At the DFT (r2SCAN) level, NiAs-type titanium monoantimonide (remark: metallic, and in good metals electrons carry most of the heat) shows a bulk/shear modulus ratio of 1.98, a P-wave velocity V<sub>P</sub> of 4.99 km s⁻¹, a shear sound velocity of 2.74 km s⁻¹, an average sound speed v<sub>avg</sub> of 3.05 km s⁻¹, a Debye temperature θ<sub>D</sub> of 324 K and a κ<sub>min</sub> of 0.74 W/(m K).
At the DFT (r2SCAN) level, Pt<sub>2</sub>PdSr<sub>8</sub> (C2/m) (remark: metallic, and in good metals electrons carry most of the heat) shows a bulk/shear modulus ratio of 1.96, a P-wave velocity V<sub>P</sub> of 3.01 km s⁻¹, a shear sound velocity of 1.66 km s⁻¹, an average sound speed v<sub>avg</sub> of 1.85 km s⁻¹, a Debye temperature θ<sub>D</sub> of 161 K and a κ<sub>min</sub> of 0.30 W/(m K).
According to DFT (r2SCAN), Hf<sub>4</sub>As<sub>3</sub>P (P-3m1) (remark: metallic, and in good metals electrons carry most of the heat) has a bulk/shear modulus ratio of 1.76, a P-wave velocity V<sub>P</sub> of 4.84 km s⁻¹, a shear sound velocity of 2.75 km s⁻¹, an average sound speed v<sub>avg</sub> of 3.06 km s⁻¹, a Debye temperature θ<sub>D</sub> of 340 K and a κ<sub>min</sub> of 0.80 W/(m K).
At the DFT (r2SCAN) level, Au<sub>2</sub>Pd<sub>4</sub>Ti (C2/m) (remark: metallic, and in good metals electrons carry most of the heat) shows a bulk/shear modulus ratio of 3.54, a P-wave velocity V<sub>P</sub> of 4.30 km s⁻¹, a shear sound velocity of 1.95 km s⁻¹, an average sound speed v<sub>avg</sub> of 2.19 km s⁻¹, a Debye temperature θ<sub>D</sub> of 261 K and a κ<sub>min</sub> of 0.73 W/(m K).